DFT results

When Ga2Te5 (space group I4/m, tetragonal) (uniaxial strain ε = +2.25% along [100]) is calculated with LDA (remark: without LO-TO splitting), the ω_max(Γ) is 231 cm-1.
We ran PBEsol on PbSiGe2 (space group C2/m, monoclinic) (uniaxial strain ε = +2% along [010]) (remark: without LO-TO splitting) and found that its ω_max(Γ) is 363 cm-1.
When AgCd2AlTe4 (space group I-42m) (at 6 GPa) is calculated with PBEsol (remark: without LO-TO splitting), the ω_max(Γ) is 342 cm-1.
We ran r²SCAN on Ba2CaTe3 (space group P-3m1, trigonal) (remark: without LO-TO splitting) and found that its ω_max(Γ) is 186 cm-1.
When SrLa2Te2F4 (space group I4/mmm, tetragonal) is calculated with r²SCAN (remark: without LO-TO splitting), the ω_max(Γ) is 359 cm-1.
When Pb6S3Se2Te (space group P3m1, trigonal) is calculated with r²SCAN (remark: without LO-TO splitting), the ω_max(Γ) is 226 cm-1.
When Sc2Te (space group I4/mmm) (-1.5% biaxial strain in the (001) plane) is calculated with PET-OMat-S (machine-learned potential) (remark: without LO-TO splitting), the ω_max(Γ) is 288 cm-1.
When MoIr5 (space group Cmmm, orthorhombic) (at p = 12 GPa) is calculated with r²SCAN (remark: without LO-TO splitting), the ω_max(Γ) is 244 cm-1.
When NbWRu6Si4 (space group I4/mmm, tetragonal) is calculated with PBEsol (remark: without LO-TO splitting), the ω_max(Γ) is 418 cm-1.
When Ag2PtF6 (space group R-3) is calculated with r²SCAN (remark: without LO-TO splitting), the ω_max(Γ) is 573 cm-1.
We ran PET-OMat-S (machine-learned potential) on A15 Ti3Pt (under +3% shear between [001] and [110]) (remark: without LO-TO splitting) and found that its ω_max(Γ) is 328 cm-1.
We ran r²SCAN on CuCo5 (space group P-62m) (remark: without LO-TO splitting) and found that its ω_max(Γ) is 287 cm-1.
When BaZnGa2Al (space group I-4m2, tetragonal) (uniaxial strain ε = -2% along [001]) is calculated with PET-MAD-S 1.6 (machine-learned potential) (remark: without LO-TO splitting), the ω_max(Γ) is 261 cm-1.
We ran MACE-MPA-0 (machine-learned potential) on CrAu2Pd (space group P4/mmm) (remark: without LO-TO splitting) and found that its ω_max(Γ) is 189 cm-1.
We ran r²SCAN on Li2In2TeSe3 (space group C2, monoclinic) (remark: without LO-TO splitting) and found that its ω_max(Γ) is 336 cm-1.
We ran HSE06 on Cd3PFI2 (space group Pm) (remark: without LO-TO splitting) and found that its ω_max(Γ) is 338 cm-1.